Simulation summary

Compound	Case	Method	Remark	Result
bare amorphous HfO2	reaction HfCp(NMe2)3 → Hf(C5H5)(NMe2)2* + NMe2* (HfCp(NMe2)3 = (cyclopentadienyl)tris(dimethylamido)hafnium), 1.19 nm² cell, gas at 10 Pa	transition-state theory on optB88-vdW//r²SCAN+rVV10	r2SCAN+rVV10 missed its lab check on sticking probabilities; crowded by its periodic images; one patch of a glass that a learned potential made	log10 of the net rate per site in s⁻¹ at 150 °C, ignoring competing reactions 4.1; log10 of the net rate per site in s⁻¹ at 250 °C, ignoring competing reactions 4.1; log10 of the net rate per site in s⁻¹ at 350 °C, ignoring competing reactions 4.0; log10 of the net rate per site in s⁻¹ at 450 °C, ignoring competing reactions 4.0
amorphous SiO2 after drying, with exposed, strained Si and a free OH coverage of 1.4 per nm²	reaction O-H* + Mo(PhEt)2 → O-Mo(PhEt)(PhEt·H)* (Mo(PhEt)2 = bis(ethylbenzene)molybdenum), 1.45 nm² cell	optB88-vdW//r²SCAN+rVV10	not checked against measurements; one patch of a glass that a learned potential made; the slab has a lower form	E(adsorbed products) − E(separated reactants) -0.87 eV
clean Cu(110)	reaction [C4H9S]* + MoO2Cl2 → Cl* + [C4H9S]MoO2Cl at a full inhibitor layer of butanethiol (bound by BuSH → C4H9S* + ½ H2; 5.6 per nm²), 1.08 nm² cell, gas at 10 Pa	transition-state theory on r²SCAN+rVV10	not checked against measurements; a lower path may exist; from a constrained structure, not a true saddle; the top may be a constrained point on the way into the layer; with estimated vibrations	log10 of the net rate per site in s⁻¹ at 250 °C, ignoring competing reactions -16.1; log10 of the net rate per site in s⁻¹ at 400 °C, ignoring competing reactions -12.5; log10 of the net rate per site in s⁻¹ at 550 °C, ignoring competing reactions -10.1
w-CoO(0001) with a bridging OH density of 5.7 × 10¹⁴ cm⁻² (Co native oxide model)	tricarbonyl(trimethylenemethane)ruthenium adsorbed on a full inhibitor layer of butanethiol (bound by BuSH + OH* → C4H9S* + H2O; 5.7 per nm²), less one molecule per cell,, 1.40 nm² cell	optB88-vdW//r²SCAN+rVV10	not checked against measurements; this method nearly closes the oxide's gap	energy change on adsorption of the intact molecule (negative if bound) -0.66 eV
disordered RuO2 layer on Ru(0001), with 3.8 OH per nm² (a model of ruthenium's native oxide)	bis(ethylcyclopentadienyl)ruthenium adsorbed on a full inhibitor layer of acetic acid (bound by AcOH + OH* → C2H3O2* + H2O; 3.8 per nm²), 1.57 nm² cell	r²SCAN+rVV10	one patch of a glass that a learned potential made	shortest distance from the molecule's H to the surface's O 2.31 Å; elevation of the precursor's Ru above the highest non-hydrogen atom of the undisturbed layer -0.3 Å; net Bader charge on the adsorbed molecule 0.18 e
bare Si0.5Ge0.5(100), with buckled dimers (p(2×2)) versus amorphous SiO2 with 4.1 OH per nm²	initial uptake of Si3H8 with no inhibitor, precursor at 10 Pa	transition-state theory on HSE06-D3(BJ)//r²SCAN+rVV10 (no better than guessing on published processes)	r2SCAN+rVV10 missed its lab check on sticking probabilities; first steps on ideal surfaces, not a film's selectivity; one patch of a glass that a learned potential made; the limits are for a further step that takes 1 s or no time; the slab has a lower form; this approach missed its lab check on selectivity	lower bound on log10 of the ratio of the uptake rate on bare SiGe to that on SiO2 at 600 °C 7.6; log10 uptake rate ratio (bare SiGe over SiO2, 600 °C, upper bound) 8.8
bare cubic-phase TaN(100) with a distortion	reaction Ru(EtCp)2 → Ru(EtCp)* + EtCp* (Ru(EtCp)2 = bis(ethylcyclopentadienyl)ruthenium), 1.54 nm² cell, gas at 10 Pa	transition-state theory on optB88-vdW//r²SCAN+rVV10	r2SCAN+rVV10 missed its lab check on sticking probabilities; a higher saddle may lie on the way; a structure isn't fully relaxed; its electronic state is in doubt; the ideal slab's distortion is peculiar to this cell; the saddle may be that of another motion	activation energy of the reaction from the adsorbed state, from the local Arrhenius slope at 250 °C 0.81 eV; log10 of the forward rate constant from the adsorbed state (s⁻¹) at 250 °C 4.6; log10(k_−1/s⁻¹) for the reverse step at 250 °C -7.8; log10 of the reactive sticking probability at 250 °C -3.2
clean Co(0001)	reaction CoCp(CO)2 → Co(C5H5)(CO)* + CO* (CoCp(CO)2 = dicarbonyl(cyclopentadienyl)cobalt) at a full inhibitor layer of acetylacetone (enol) (bound by Hacac → C5H7O2* + ½ H2; 2.7 per nm²), less one molecule per cell,, 1.47 nm² cell	r²SCAN+rVV10	not checked against measurements; a structure isn't fully relaxed	E(adsorbed products) − E(separated reactants) -2.15 eV
bare TiN(100) slab	reaction MoCl5 → MoCl4* + Cl* at a full inhibitor layer of CF3C2H4SH (bound by CF3C2H4SH → C3H4SF3* + ½ H2; 5.6 per nm²), less one molecule per cell,, 1.78 nm² cell, gas at 10 Pa	transition-state theory on rev-vdW-DF2//r²SCAN+rVV10	not checked against measurements; a product has no bond to the surface, and might desorb; with estimated vibrations	log10(k_−1/s⁻¹) for the reverse step at 400 °C -0.8
bare Ru(0001)	reaction Ru(tmm)(CO)3 → Ru(tmm)(CO)2* + CO* (Ru(tmm)(CO)3 = tricarbonyl(trimethylenemethane)ruthenium) at a full inhibitor layer of diethyl disulfide (bound by Et2S2 → 2 C2H5S*; 2.5 per nm²), less one molecule per cell,, 1.57 nm² cell, gas at 10 Pa	transition-state theory on optB88-vdW//r²SCAN+rVV10	not checked against measurements; from a constrained structure, not a true saddle; the inhibitors move aside, over an unknown barrier; with estimated vibrations	log10(k_−1/s⁻¹) for the reverse step at 250 °C 8.6; log10 of the reactive sticking probability at 250 °C 0.0
Mo(110), with half a layer of O in threefold hollows (2×1)	reaction HfCp(NMe2)3 → Hf(NMe2)3* + C5H5* (HfCp(NMe2)3 = (cyclopentadienyl)tris(dimethylamido)hafnium), 1.12 nm² cell, gas at 10 Pa	transition-state theory on rev-vdW-DF2//r²SCAN+rVV10	this method missed its lab check on sticking probabilities; a higher saddle may lie on the way; crowded by its periodic images; the product can fall back, so it assumes a further step that takes 1 s; the saddle may be that of another motion; with estimated vibrations	log10 of the net rate per site in s⁻¹ at 150 °C, ignoring competing reactions -1.7; log10 of the net rate per site in s⁻¹ at 250 °C, ignoring competing reactions -2.2; log10 of the net rate per site in s⁻¹ at 350 °C, ignoring competing reactions -2.6; log10 of the net rate per site in s⁻¹ at 450 °C, ignoring competing reactions -3.7
clean W(110)	reaction MoCl5 → MoCl5* (between the inhibitors) at a full inhibitor layer of pinacolborane (bound by HBpin → BC6H12O2* + ½ H2; 2.7 per nm²), 1.48 nm² cell	r²SCAN+rVV10	not checked against measurements; the inhibitors move aside, over an unknown barrier	E(adsorbed products) − E(separated reactants) -3.41 eV
hydroxylated rutile SnO2(110), with 4.7 terminal OH and 4.7 bridging OH per nm²	HfCl4 adsorbed, 1.29 nm² cell, gas at 10 Pa	transition-state theory on HSE06-D3(BJ)//r²SCAN+rVV10	not checked against measurements; sensitive to the slab's thickness	base-10 logarithm of the equilibrium fractional coverage of the intact adsorbate at 250 °C, without reactions 0.0
amorphous Si2N2O surface model with NH2, OH and NH groups at respective areal densities of 1.7, 3.4 and 3.4 nm⁻²	tetrakis(dimethylamido)hafnium adsorbed on a full inhibitor layer of (dimethylamino)trimethylsilane (bound by SiMe3(NMe2) + H* → SiC3H9* + C2H7N; 2.5 per nm²), less one molecule per cell,, 1.18 nm² cell	transition-state theory on ωB97M-V//r²SCAN+rVV10	not checked against measurements; one patch of a glass that a learned potential made; the slab has a lower form; with estimated vibrations	kB T² d ln k_des/dT for molecular desorption at 250 °C 0.83 eV; decadic logarithm of the molecular desorption rate constant in s⁻¹ at 150 °C 9.2; decadic logarithm of the molecular desorption rate constant in s⁻¹ at 250 °C 11.1; decadic logarithm of the molecular desorption rate constant in s⁻¹ at 350 °C 12.4
Mo native oxide, modeled as a-MoO3 with 4.1 OH/nm²	bis(ethylcyclopentadienyl)ruthenium adsorbed on a full inhibitor layer of ethanol (bound by EtOH + OH* → C2H5O* + H2O; 3.4 per nm²), 1.46 nm² cell	optB88-vdW//r²SCAN+rVV10	not checked against measurements; its electronic state is in doubt; one patch of a glass that a learned potential made	energy change on adsorption of the intact molecule (negative if bound) -1.37 eV
amorphous Si3N4 with 4.3 NH2 and 4.3 NH per nm², carrying the product of RuCpEt(CO)2 → RuC9H10O2* (with new covalent bonds)	reaction Ru(C5H5)Et(CO)2* + H2 → RuH(C5H5)(CO)2* + C2H6, 1.16 nm² cell, gas at 10 Pa	transition-state theory on ωB97M-V//r²SCAN+rVV10	not checked against measurements; a higher saddle may lie on the way; an approximate top, which may be no true saddle; its edge-sharing tetrahedra may be unusually reactive; one patch of a glass that a learned potential made; the adsorbed and transition states count from slightly different forms of the surface; the reference surface relaxed to a lower form; the slab has a lower form; with estimated vibrations	log10 of the forward rate constant from the adsorbed state (s⁻¹) at 250 °C -9.1